the gas-phase dissociative electron attachment e⁻ + PHCl2 → PCl2⁻ + H
functional: ωB97M-V//ωB97X-D3(BJ)
remark: not checked against measurements
thermochemical threshold energy at 0 K: 1.44 eV

gas-phase dissociative ionization e⁻ + Mo(PhEt)(CO) → Mo(PhEt) + CO⁺ + 2 e⁻, PhEt: ethylbenzene
functional: ωB97M-V//ωB97X-D3(BJ)
remark: not checked against measurements
thermochemical threshold energy at 0 K: 16.06 eV

gas-phase dissociative ionization e⁻ + GaMe2(dmae) → GaMe(dmae) + CH3⁺ + 2 e⁻, dmae: 2-dimethylaminoethoxo
functional: PBE0-D3(BJ)//ωB97X-D3(BJ)
remark: not checked against measurements
thermochemical threshold energy at 0 K: 13.18 eV

the gas-phase dissociative ionization e⁻ + IrCp(CO)(OH2) → IrCp(CO) + H2O⁺ + 2 e⁻
functional: PBE0-D3(BJ)//ωB97X-D3(BJ)
remark: not checked against measurements; a ground state's spin is unsure
thermochemical threshold energy at 0 K: 13.21 eV

IrCl2⁺ formation from gas-phase IrOCl2 (e⁻ + IrOCl2 → IrCl2⁺ + O + 2e⁻)
functional: PBE0-D3(BJ)//ωB97X-D3(BJ)
remark: not checked against measurements
thermochemical threshold energy at 0 K: 14.00 eV

gas-phase dissociative ionization e⁻ + Hf(OMe)4(NHMe2) → Hf(OMe)4⁺ + HNMe2 + 2 e⁻
functional: r2SCAN-D4//ωB97X-D3(BJ)
remark: not checked against measurements
thermochemical threshold energy at 0 K: 9.51 eV

gas-phase dissociative electron attachment e⁻ + AlMeBr → AlBr + CH3⁻
functional: B2GP-PLYP-D3(BJ)//ωB97X-D3(BJ)
remark: not checked against measurements
thermochemical threshold energy at 0 K: 1.49 eV

TaCl3Br⁺ formation from gas-phase TaCl4Br (e⁻ + TaCl4Br → TaCl3Br⁺ + Cl + 2e⁻)
functional: PBE0-D3(BJ)//ωB97X-D3(BJ)
remark: not checked against measurements
thermochemical threshold energy at 0 K: 10.68 eV

dissociative electron attachment to gas-phase WOCl yielding WCl⁻ + O
functional: r2SCAN-D4//ωB97X-D3(BJ)
remark: not checked against measurements
thermochemical threshold energy at 0 K: 6.37 eV

gas-phase dissociative electron attachment e⁻ + ZnMe(dmae) → ZnMe⁻ + dmae, dmae: 2-dimethylaminoethoxo
functional: PBE0-D3(BJ)//ωB97X-D3(BJ)
remark: not checked against measurements
thermochemical threshold energy at 0 K: 3.18 eV

gas-phase ion-pair formation e⁻ + Hf(NMe2)3(OiPr) → Hf(NMe2)2(OiPr)⁺ + NMe2⁻ + e⁻
functional: ωB97M-V//ωB97X-D3(BJ)
remark: not checked against measurements
thermochemical threshold energy at 0 K: 9.02 eV

gas-phase dissociative electron attachment e⁻ + Al(NEtMe)3 → Al(NEtMe)2⁻ + NEtMe
functional: PBE0-D3(BJ)//ωB97X-D3(BJ)
remark: not checked against measurements
thermochemical threshold energy at 0 K: 2.60 eV

the gas-phase ion-pair formation e⁻ + RuF(CO)4 → Ru(CO)4⁺ + F⁻ + e⁻
functional: ωB97M-V//ωB97X-D3(BJ)
remark: not checked against measurements
thermochemical threshold energy at 0 K: 7.40 eV

Re⁺ + F + 2e⁻ channel of gas-phase ReF electron ionization
functional: B2GP-PLYP-D3(BJ)//ωB97X-D3(BJ)
remark: not checked against measurements; includes a large, rough spin-orbit shift; a ground state's spin is unsure
thermochemical threshold energy at 0 K: 12.26 eV

dissociative electron attachment to gas-phase FSO3H yielding SO2(OH)⁻ + F, parent molecule: fluorosulfonic acid
functional: PBE0-D3(BJ)//ωB97X-D3(BJ)
remark: not checked against measurements
thermochemical threshold energy at 0 K: 1.35 eV

gas-phase dissociative ionization e⁻ + AlMe2(OiPr) → AlMe2⁺ + OiPr + 2 e⁻
functional: ωB97M-V//ωB97X-D3(BJ)
remark: not checked against measurements
thermochemical threshold energy at 0 K: 11.13 eV

the gas-phase dissociative ionization e⁻ + HfCp(OH) → Hf(OH)⁺ + Cp + 2 e⁻
functional: PBE0-D3(BJ)//ωB97X-D3(BJ)
remark: not checked against measurements
thermochemical threshold energy at 0 K: 10.75 eV

gas-phase ion-pair formation e⁻ + Rh(hfac)(C2H4)2 → Rh(C2H4)2⁺ + hfac⁻ + e⁻, hfac: hexafluoroacetylacetonato
functional: B2GP-PLYP-D3(BJ)//ωB97X-D3(BJ)
remark: not checked against measurements; a ground state's spin is unsure
thermochemical threshold energy at 0 K: 7.07 eV

SiH⁺ formation from gas-phase SiHCl (e⁻ + SiHCl → SiH⁺ + Cl + 2e⁻)
functional: ωB97M-V//ωB97X-D3(BJ)
remark: not checked against measurements
thermochemical threshold energy at 0 K: 12.24 eV

the gas-phase dissociative electron attachment e⁻ + AlHCl → AlCl⁻ + H
functional: PBE0-D3(BJ)//ωB97X-D3(BJ)
remark: not checked against measurements
thermochemical threshold energy at 0 K: 1.27 eV

the gas-phase ion-pair formation e⁻ + Ru(allyl)(CO)3 → Ru(CO)3⁻ + allyl⁺ + e⁻
functional: ωB97M-V//ωB97X-D3(BJ)
remark: not checked against measurements
thermochemical threshold energy at 0 K: 9.12 eV

gas-phase dissociative electron attachment e⁻ + IrMeF3 → IrMeF2⁻ + F
functional: ωB97M-V//ωB97X-D3(BJ)
remark: not checked against measurements; a ground state's spin is unsure
thermochemical threshold energy at 0 K: 0.48 eV

the gas-phase dissociative ionization e⁻ + Mg(OH)(OEt) → Mg(OH) + OEt⁺ (rearranged) + 2 e⁻
functional: r2SCAN-D4//ωB97X-D3(BJ)
remark: not checked against measurements
thermochemical threshold energy at 0 K: 10.18 eV

the gas-phase dissociative ionization e⁻ + SiCl2(OMe) → SiCl(OMe)⁺ + Cl + 2 e⁻
functional: B2GP-PLYP-D3(BJ)//ωB97X-D3(BJ)
remark: not checked against measurements
thermochemical threshold energy at 0 K: 11.69 eV